{"compound": "4H-SiC", "space_group": "P63mc", "system": "Ta replacing C (Ta_C), 4H phase, Ta displaced from the quasi-cubic C site on relaxation, +1 charge state, 1×10²⁰ defects per cm³, without phonon-electron scattering, isotropic average", "method": "PBEsol (partly with r²SCAN force constants) + T-matrix and Boltzmann transport", "remark": "the same calculation in r2SCAN missed its lab check on dopants that give free carriers; the defect's scattering is probably a little low; from a small supercell, whose images affect the defect strongly", "LTC at 300 K with the defect modelled solely by changes in interatomic force constants [W/(m K)]": 182}